We ran DFT-r2SCAN on a substitutional chlorine impurity (Cl_O) in an amorphous oxide of In and Zn in the atomic ratio 1:1 (at an O site with original In–O bond lengths of 2.08, 2.09, 2.26 and 2.33 Å) (remark: a learned potential made the glass; not checked against measurements; one site in one model; includes a lasting rearrangement of the glass) and found that its reaction energy ΔE for V_O (charge +2) + ½Cl₂ → filled site (charge +1) with EF at the conduction band minimum (negative if favourable) is -0.88 eV. We ran HSE06 on r2SCAN geometries on an In atom (bonded to 5 O; 2.81 Å from the defect) at an O vacancy holding one H (charge -1; as H on metal; the missing O was bonded to 3 In and 1 Ga; nearest metals Zn at 1.4 Å, In at 1.8 Å, In at 2.3 Å, Ga at 3.0 Å and Ga at 3.5 Å) in amorphous InGaZnO4 of low density (5.53 g/cm³) (remark: such values missed their lab check, which had only other elements; a learned potential made the glass; metals trap two of the electrons, and in HSE06 such forms are almost never as stable as charge +1; includes a lasting rearrangement of the glass; the sign means little, as η is near 1) and found that its ¹¹⁵In NQCC (C_Q) is -205 MHz. When gaseous MoO2Cl2(OH2) (name: aquadichlorodioxomolybdenum) is calculated with ωB97M-V//ωB97X-D3(BJ), the weight of O-centered 2p orbitals in the vertical-ionization hole orbital is 95 % and the RMS radius of the orbital vacated by vertical ionization is 1.6 Å. When an O atom (bonded to 3 In and 1 Zn at 2.04 to 2.26 Å) in amorphous phase of In-Ga-Zn-O with 10:1:1 cation stoichiometry (non-defective cell, melt-quench realization 4) is calculated with DFT-r2SCAN (remark: such values missed their lab check; a learned potential made the glass), the C_Q(¹⁷O) is 1.68 MHz and the EFG tensor asymmetry is 0.73. When tin on the tellurium site in alpha-tellurium dioxide (P4₁2₁2) is calculated with DFT-r2SCAN, the net atomic charge of Sn from Bader analysis, defect charge state 0 is 2.53 e, the net atomic charge of Sn from Bader analysis, defect charge state -1 is 2.00 e and the net atomic charge of Sn from Bader analysis, defect charge state -2 is 1.50 e. When the gas-phase dissociative electron attachment e⁻ + SiMe3 → SiMe2 + CH3⁻ is calculated with ωB97M-V//ωB97X-D3(BJ) (remark: not checked against measurements), the thermodynamic energy threshold E_thr at 0 K is 2.52 eV. We ran r2SCAN+rVV10 on antipolar orthorhombic Pbca HfO₂ with 4.69% uncompensated O vacancies on the O sites (σ = 0, Hf₃₂O₆₁ supercell) and found that its effective coordination number around Hf is 6.5, its mean bond length at Hf sites is 2.129 Å, its effective coordination number around O is 3.4 and its mean bond length at O sites is 2.127 Å. We ran r2SCAN on r2SCAN+rVV10 geometries on a surface Mo atom (bonded to 10 Mo, and to 2 Cl of the adsorbate; 0.1 Å above the adsorbate-free surface's top heavy atom) beside the adsorbed product of the step MoCl4* → MoCl3* + Cl* (earlier: MoCl5 dissociates at its bond to Cl) on clean Mo(110) surface (at a coverage of 0.89/nm²) (remark: the product may have lower forms) and found that its ground-state Bader charge of Mo is 0.25 e and its net Bader charge of the core-ionized molybdenum atom, core-hole charge included is -0.17 e. When gas-phase negative ion formation via e⁻ + SnF₂I → SnF₂ + I⁻ is calculated with CCSD(T)//ωB97X-D3(BJ) (remark: not checked against measurements), the thermodynamic energy threshold E_thr at 0 K is -2.50 eV. We ran PBEsol + Kubo-Greenwood on antisite mixing between the sublattices of scandium trialuminide (Pm3̄m) (S_LRO = 0.74, versus 1 for the ordered crystal and 0 for random site occupancy, static ions, orientational average) (remark: not checked against measurements) and found that its electrical resistivity in the T → 0 limit is 89.0 uOhm cm. We ran ωB97M(2)//PBE0-D3(BJ) on the gas-phase reaction InCl2(NCO) → InCl2 + NCO (remark: not checked against measurements) and found that its bond dissociation enthalpy, ΔH_298 is 348.3 kJ mol⁻¹. When scandium-doped wurtzite AlN (16.7% of cation sites) ((0001) epitaxial film, +3% biaxial strain, alloy modeled by one Al₄₀Sc₈N₄₈ SQS) is calculated with DFT (LDA) (remark: not checked against measurements), the lattice parameter a is 3.258 Å and the c lattice parameter is 4.786 Å. When polar orthorhombic (Pca21) HfO2 with Sr on 3.12% of the cation sites and compensating vacancies on 1.56% of the O sites (stress-free, one quasi-random Hf31SrO63 cell) is calculated with r2SCAN+rVV10, the average Born effective charge of Sr is 2.65 e, the average Born effective charge of Hf is 5.17 e and the average Born effective charge of O is -2.59 e. When cleavage of hydrogen from surface-bound CH₃CH₂CH₂C, with CH₃CH₂CHC and H both staying adsorbed, on RuAl(100) terminated by aluminum is calculated with r2SCAN+rVV10//rev-vdW-DF2 (remark: the same calculation in rev-vdW-DF2 missed its lab check), the activation barrier relative to the adsorbed reactant is 0.62 eV. When randomly placed interstitial B atoms in Ta (Im-3m) (12.0 per 100 lattice sites, atoms at rest, averaged over directions) is calculated with PBEsol + Kubo-Greenwood (remark: not checked against measurements), the electrical resistivity in the T → 0 limit is 61.0 uOhm cm and the residual electrical resistivity normalized by defect concentration is 5.1 μΩ cm per % of sites. We ran transition-state theory on HSE06-D3(BJ)//r2SCAN+rVV10 on (tert-butyl)phosphine adsorbed on H-passivated Si(110) with a single H bonded to every outermost Si atom (1.25 nm² supercell) (remark: not checked against measurements) and found that its common logarithm of k_des in s⁻¹ for the molecularly adsorbed species leaving intact at 150 °C is 12.5.